DFT results

HfO2(-111) (monoclinic, hydroxylated, 2.3 terminal OH + 2.3 bridging OH + 2.3 H2O per nm²), N atom (bonded to 2 C and Hf, and to Hf of the surface) of intact adsorbed Hf(NMe2)4, at a coverage of 0.76/nm² by HSE06 ΔSCF on r²SCAN+rVV10 geometries (remark: not checked against measurements; at best metastable, as a reacted form is lower; a bond of the surface opens) -> N 1s core-electron binding energy shift (ΔCEBE) relative to N coordinated by 2 C and one Hf in the free TDMAH molecule 0.04 eV
bare Ru(0001), N atom (bonded to 2 C and Hf, and to Ru of the surface; one of 3 alike) of intact adsorbed Hf(NEt2)4, coverage 0.63 per nm² by r²SCAN ΔSCF on r²SCAN+rVV10 geometries (remark: not checked against measurements) -> core-level N 1s binding-energy shift (relative to N bonded to 2 C and Hf in gaseous Hf(NEt2)4, after adding the adsorbate-free surface's work function) 1.01 eV, initial-state part of the N 1s shift (relative to N bonded to 2 C and Hf in gaseous Hf(NEt2)4, after adding the adsorbate-free surface's work function) 3.14 eV, final-state (screening) part of the N 1s shift (relative to N bonded to 2 C and Hf in gaseous Hf(NEt2)4, after adding the adsorbate-free surface's work function) -2.13 eV
wurtzite gallium(III) nitride in P6_3mc, No. 186, Be–Be defect pair (Be_Ga–Be_i), charge +1, atom: N with 2 Be at 1.77 to 1.85 Å and 3 Ga at 2.01 to 2.05 Å, 1.8 Å from the defect by r²SCAN ΔSCF (remark: such values missed their lab check) -> N 1s core-level shift relative to the perfect crystal 0.74 eV, N 1s BE shift due to initial-state effects, relative to the perfect lattice 0.74 eV, screening contribution to the N 1s binding-energy shift with respect to the pristine crystal 0.00 eV
Al2SiO5 on (0001) GaN, N atom (bonded to 1 Ge at 1.92 Å and 3 Ga at 1.96 to 2.02 Å; bonded to the added Ge; 1.5 Å into the GaN from the interface at the Ga face (0001) of GaN) at a Ga dangling bond (backed by three N) with Ge in place of the Ga (charge +1; spin moment 1 μB; 0.9 Å into the GaN from the interface at the Ga face (0001) of GaN) in a stack by HSE06 ΔSCF (remark: atoms' shifts narrowly missed their lab check; one small model of the interface; the mean of any spin-split line) -> N 1s CLS vs. the mean BE in the defect-free GaN interior 1.06 eV
Si3N4/Al0.25Ga0.75N (polar faces), N atom (bonded to 1 Si at 1.87 Å, 1 Al at 1.90 Å and 2 Ga at 1.96 to 1.98 Å; 0.0 Å from the defect's centre; 0.7 Å into the Al0.25Ga0.75N from the interface at the N face (000-1) of Al0.25Ga0.75N) at an N dangling bond (backed by two Ga and one Al) (charge -1; 0.7 Å into the Al0.25Ga0.75N from the interface at the N face (000-1) of Al0.25Ga0.75N) in a stack by PBEsol ΔSCF on HSE06 geometries (remark: atoms' shifts narrowly missed their lab check; one small model of the interface; the defect has rebonded away from its first site) -> N 1s CLS vs. the mean BE in the defect-free Al0.25Ga0.75N interior -0.01 eV, N 1s ΔBE (initial-state part, ref. mean BE inside Al0.25Ga0.75N without the defect) -0.16 eV, N 1s CLS, final-state term (zero at the mean line inside defect-free Al0.25Ga0.75N) 0.15 eV
clean Cu(111) surface, N atom (bonded to 2 C and Hf; N-C 1.45 to 1.46 Å, N-Hf 2.06 Å) of intact adsorbed Hf(NEtMe)4, at a coverage of 0.67/nm² by RPBE ΔSCF on r²SCAN+rVV10 geometries (remark: not checked against measurements; the hole is probably overscreened in this small cell; a charge-transfer final state, so the main line may lie higher) -> core-level N 1s binding-energy shift (relative to N bonded to 2 C and Hf in gaseous Hf(NEtMe)4, after adding the adsorbate-free surface's work function) -0.13 eV
Ir(111) with a quarter monolayer of O adsorbed at fcc hollows in a (2×2) pattern, N atom (in C3H9AlN; bonded to 3 C and Al) of reacted AlH3(NMe3) (split into C3H11AlN (on Ir and O) and H (on Ir)), at a coverage of 0.98/nm² by RPBE ΔSCF on r²SCAN+rVV10 geometries (remark: not checked against measurements; other products may be lower; the hole is probably overscreened in this small cell) -> core-level N 1s binding-energy shift (relative to N bonded to 3 C and Al in gaseous AlH3(NMe3), after adding the adsorbate-free surface's work function) 0.62 eV
hydroxylated α-quartz SiO2(0001) (9.7 geminal OH/nm²), N atom (in C11H25HfN3; bonded to H, 2 C and Hf; donating an H bond to O; N-C 1.47 to 1.48 Å, N-Hf 2.39 Å) of reacted HfCp(NMe2)3 (turned into C11H25HfN3 (with H2 from the slab, on O)), at a coverage of 0.70/nm² by r²SCAN ΔSCF on r²SCAN+rVV10 geometries (remark: not checked against measurements; other products may be lower) -> N 1s core-level shift (CLS) vs. N bonded to 2 C and Hf in gas-phase CpHf(NMe2)3, averaged over 3 such atoms 3.25 eV, initial-state effect on the N 1s CLBE shift, referenced to N bonded to 2 C and Hf in HfCp(NMe2)3 vapor, mean over 3 such atoms 3.34 eV, ΔE_FS(N 1s) relative to N bonded to 2 C and Hf in gaseous HfCp(NMe2)3, mean over 3 such atoms -0.09 eV
wurtzite aluminium nitride, Ca–vacancy defect pair (Ca_Al–V_N), charge 0, atom: N with 3 Al at 1.83 to 1.84 Å and 1 Ca at 2.20 Å, 2.2 Å from the defect by PBEsol ΔSCF on r²SCAN geometries (remark: such values missed their lab check) -> N 1s core-level shift relative to the perfect crystal -0.95 eV
hydroxylated α-Al2O3(0001) surface with 5.1 terminal and 5.1 bridging OH groups per nm², N atom (in C4H13N2Si; bonded to 2 C and Si; accepting an H bond from O) of the adsorbed product of the step O-H* + SiH(NMe2)3 → O-SiH(NMe2)2* + HNMe2, at a coverage of 0.73/nm² by PBEsol ΔSCF on r²SCAN+rVV10 geometries (remark: not checked against measurements; the product may have lower forms) -> E_B(N 1s) − E_B(N 1s, N bonded to 2 C and Si in gas-phase SiH(NMe2)3) 0.13 eV
Si0.5Ge0.5(100) slab with one Si-bound OH and one Ge-bound H per dimer, alternating between the two sides of the row, N atom (in C11H24N3Zr; bonded to H, 2 C and Zr) of reacted ZrCp(NMe2)3 (turned into C11H24N3Zr (with H from the slab, on O)), at a coverage of 0.82/nm² by HSE06 ΔSCF on r²SCAN+rVV10 geometries (remark: not checked against measurements; one random arrangement of the alloy; other products may be lower) -> N 1s BE shift relative to the average over 3 N atoms with 2 C and one Zr neighbor in free ZrCp(NMe2)3 molecules 1.70 eV
bare Mo(110), N atom (bonded to 2 C and Ta; one of 2 alike) of intact adsorbed Ta(NMe2)5, coverage 0.89 per nm² by RPBE ΔSCF on r²SCAN+rVV10 geometries (remark: not checked against measurements; partly dissociated, with a bond stretched by over 18%; at best metastable, as a reacted form is lower; the hole is probably overscreened in this small cell; a charge-transfer final state, so the main line may lie higher) -> core-level N 1s binding-energy shift (relative to N bonded to 2 C and Ta in gaseous Ta(NMe2)5, a mean over 5 such atoms, after adding the adsorbate-free surface's work function) -0.40 eV